First-principles data

formula	system	functional	F_restoring on AsS at t = 15.08 fs [eV/Å]	F_restoring on AsS at t = 31.75 fs [eV/Å]	F_restoring on AsS at t = 52.81 fs [eV/Å]	F_restoring on AsS at t = 78.18 fs [eV/Å]	F_restoring on AsS at t = 112.15 fs [eV/Å]	F_restoring on AsS at t = 150.37 fs [eV/Å]
GaAs(100)-(2×2), ending in As-S pairs	recoil ejection of AsS from the surface, kick along the outward normal to the group AsS as a whole with ligands that it shared with its neighbours, which has 2 As-Ga and 2 S-Ga bonds to the surface and whose As is outermost, 1.28 nm² cell at 0 K, one trajectory after a recoil of 7.787 eV	r2SCAN molecular dynamics	3.87	4.44	2.91	1.17	0.75	0.25